Calculated properties

Q: What does HSE06 hybrid DFT give for ordered GaP0.5As0.5 in P-3m1 (on the lattice of Al2PAs)?
A: The calculated band gap is 0.00 eV.
Measurements on unstrained GaP0.5As0.5 (alloy, F-43m) find a band gap of 2.05 eV.

Q: What does MS-B86bl give for Nb15In in Pm-3m?
A: The calculated band gap is 0.00 eV.

Task: estimate the r2SCAN+rVV10 result for InSbSSe2 in P3m1 (-1% uniaxial strain along [11-20]).
Answer: calculated band gap 0.62 eV

Q: What does HSE12s+SOC give for PdTl6 in P4/mmm?
A: The calculated band gap is 0.00 eV.

Task: estimate the HSE06 hybrid DFT result for SrSbAsO6 in P312.
Answer: calculated band gap 5.02 eV

Q: What does HSE06 hybrid DFT give for La4Bi3Te in P2/c (+1% biaxial strain in the (100) plane, other dimensions held)?
A: The calculated band gap is 0.00 eV.

Q: What does HSE06 hybrid DFT give for cubic ScB12 (at 1.5 GPa)?
A: The calculated band gap is 0.00 eV.
In experiments on ScB12 (phase not stated) at ambient pressure, the band gap is 0 eV (a metal, no gap).

Q: What does vdW-DF2 give for Ba2YInAg2S2Se4 in C2/m (-0.75% uniaxial strain along [100])?
A: The calculated band gap is 0.52 eV.

Q: What does DFT (PBEsol) give for VNb2TaSi4 in Pmmm (at 12 GPa)?
A: The calculated band gap is 0.00 eV.

Task: estimate the HSE06 hybrid DFT result for CaMg2AsSb in P3m1.
Answer: calculated band gap 1.56 eV

Q: What does HSE06 hybrid DFT give for Sn2Ge5S7 in R-3m?
A: The calculated band gap is 0.00 eV.

Task: estimate the MS0 result for GeIn4STe6 in P-3m1 (-3% biaxial strain in the (0001) plane, other dimensions held).
Answer: calculated band gap 0.00 eV

Task: estimate the HSE06 hybrid DFT result for Zn2Pb5S5Se2 in Cm.
Answer: calculated band gap 1.39 eV

Q: What does HSE06@PBE give for BaPbSn2O6 in Amm2?
A: The calculated band gap is 2.37 eV.

Task: estimate the DFT-LDA result for YScRh2Te2 in P-4m2.
Answer: calculated band gap 0.57 eV

Q: What does DD-RSH-CAM give for CsRb2Ag3As2 in R-3m (-4.5% biaxial strain in the (0001) plane)?
A: The calculated band gap is 2.06 eV.

Q: What does HSE06 hybrid DFT give for EuFCl in P4/nmm?
A: The calculated band gap is 2.62 eV.

Q: What does vdW-DF-C09 give for Sr2Rh4CuSb3 in P-4m2?
A: The calculated band gap is 0.00 eV.

Task: estimate the GLLB-SC result for CSe2 in P42/mnm (at 4 GPa).
Answer: calculated band gap 2.05 eV

Q: What does AM05 give for LaCu2AsP in Cmmm?
A: The calculated band gap is 0.00 eV.

Task: estimate the r2SCANh result for Mg2SiO4 in P-3m1.
Answer: calculated band gap 6.51 eV
Measurements on Mg2SiO4 (forsterite, olivine, Pnma) find a band gap of 8.8 eV (approximate).

Q: What does HSE06 hybrid DFT give for FeCoPt4Ni4 in P4mm?
A: The calculated band gap is 0.00 eV.

Task: estimate the r2SCAN0 result for BaSrGeAs2 in P21 (+1.5% biaxial strain in the (001) plane).
Answer: calculated band gap 1.65 eV

Q: What does rMS-RPBEl give for MnCoCd2 in P4/mmm?
A: The calculated band gap is 0.00 eV.

Task: estimate the LDA (VWN) result for Nb6C5N in P-31m.
Answer: calculated band gap 0.00 eV

Task: estimate the GW (G0W0 from r2SCAN) result for PbBe2ZnSe4 in Pm.
Answer: calculated band gap 1.26 eV

Q: What does HSE06 hybrid DFT give for Mg3Ru2In2 in R-3m?
A: The calculated band gap is 0.00 eV.

Task: estimate the HSE06 hybrid DFT result for Pb7SnSe8 in Fm-3m (+0.5% biaxial strain in the (001) plane).
Answer: calculated band gap 0.39 eV

Q: What does HSE03 give for TiTaNiAl5 in P2?
A: The calculated band gap is 0.00 eV.

Task: estimate the TM result for Ca2WInO6 in Fm-3m.
Answer: calculated band gap 0.00 eV

Task: estimate the MGGAC result for beta-KrF2 in P42/mnm (at 4 GPa).
Answer: calculated band gap 3.74 eV

Task: estimate the HSE06 hybrid DFT result for Ga5N2P2As in C2 (Imm2 order).
Answer: calculated band gap 1.31 eV